Simulation summary

crystal; space group; theory; average distance from the Li site to its 4 nearest neighbors [Å]
monoclinic CdCsLiO2; C2/m, No. 12; HSE06; 2.068
monoclinic CdGeLi2Se2Te2; C2, No. 5; PBEsol; 2.596